First-principles data

crystal	space group	case	functional	remark	result
SiO2 on Si3N4	-	N atom (bonded to 3 Si at 1.72 to 1.91 Å; 1.9 Å from the defect's centre; 5.0 Å into the amorphous Si3N4 from the interface) at a Si dangling bond (backed by three N) (charge -1; 6.9 Å into the amorphous Si3N4 from the interface) in a stack	HSE06 ΔSCF	atoms' shifts narrowly missed their lab check; one small model of the interface	core-level N 1s binding-energy shift (relative to the same atom without the defect) -1.46 eV
zincblende Si0.5Ge0.5	F-43m	silicon self-interstitial, an ordered alloy, charge -1, spin 1/2, about C1 symmetry, nucleus: Si with 3 Ge at 2.34 to 2.56 Å and 1 Si at 2.46 Å, part of the defect, 2.55 Å from the atom with the most spin	PBEsol on HSE06 geometries	the state is in doubt; probably depends on the cell's size; the isotropic part lacks core polarization	isotropic ²⁹Si hyperfine coupling a -12.4 MHz; axial ²⁹Si hyperfine coupling b (A∥ = a + 2b) -13.0 MHz
amorphous In-Ga-Zn oxide (In:Ga:Zn = 4:2:3)	-	O atom (bonded to 2 In and 2 Zn; 3.82 Å from the defect) at interstitial H (charge +1; as a hydroxyl; nearest metals Zn at 2.4 Å, Zn at 2.5 Å, Ga at 2.6 Å, In at 2.7 Å and In at 2.8 Å)	DFT (r2SCAN)	such values missed their lab check; a learned potential made the glass	quadrupole coupling C_Q of ¹⁷O 2.99 MHz; field-gradient asymmetry η 0.42
clean Cu(111)	-	reaction Hf(NEtMe)4 → C12H31HfN4* + H* (by C-H scission; Hf(NEtMe)4 = tetrakis(ethylmethylamido)hafnium) at a full inhibitor layer of ethanol (bound by EtOH → C2H5O* + ½ H2; 4.7 per nm²), less one molecule per cell,, A = 1.48 nm² per cell	r2SCAN+rVV10	not checked against measurements	transition-state energy (relative to the separated reactants) 0.25 eV; activation barrier (from the adsorbed state) 1.21 eV; shift of the transition-state energy by the inhibitor (inhibited less uninhibited surface, each at its best site) 1.58 eV
first transition state along the H3PO4-mediated Si–O hydrolysis pathway of an aqueous SiF3-OSiH3 cluster representing SiO2	-	3 further explicit waters, etchant at 1 mol/L, associative path; at this point: Si-O forms	ωB97M-V/SMD//B3LYP-D4	-	Si-O Wiberg bond order (bond to the leaving group) 0.78; intrinsic atomic orbital charge on the central Si 2.07 e; intrinsic atomic orbital charge on the leaving O -1.01 e; Si-O Wiberg bond order (forming bond) 0.23
Ga vacancy containing extra H near the interface of amorphous HfO2 on amorphous InGa3Zn2O8	-	3.0 Å into the a-InGa3Zn2O8 from interface 1	hybrid DFT (HSE06)	one site in one model; the glass itself may hold the carrier; the passivant doesn't stay bonded at the defect; includes a wider rearrangement of the stack; its depth differs with its charge; this method missed its lab check	transition level above valence band of amorphous InGa3Zn2O8 (+1/-2) 2.01 eV
(001)-oriented SrRuO3/P4mm-PbTiO3/SrRuO3 heterostructure with SrO-terminated electrodes under short-circuit boundary conditions	-	17 cation planes thick, ending in TiO2, cubic perovskite SrRuO3 strained to fit the film, abrupt single-domain model, with Hf in place of all the outermost cations at its top interface, at the top electrode	RPBE on r2SCAN+rVV10 geometries	the same calculation in r2SCAN+rVV10 missed its lab check; sensitive to spin; a band edge is near the Fermi level in r2SCAN+rVV10, so carriers may spill into the film; carriers spilled into the film in r2SCAN+rVV10, so barriers and fields reflect a pinned band edge, not the interface; includes any change in the interface's bonding	change in the electron barrier on polarization switching (pointing away from the electrode minus toward it) 0.83 eV
polar orthorhombic (Pca21) Hf0.5Zr0.5O2 with Al on 6.25% of the cation sites and compensating vacancies on 1.56% of the O sites	-	film orientation (111), biaxial strain -2%, one Hf15Zr15Al2O63 SQS, switching path: uniform, via Pbcm, oxygen through the cation planes	DFT (r2SCAN)	the same calculation in r2SCAN+rVV10 missed its lab check; the polar phase is strongly distorted; real films switch at far lower fields	intrinsic coercive field from the path's steepest slope (forward) 18.3 MV/cm; intrinsic coercive field from the path's steepest slope (backward) 14.6 MV/cm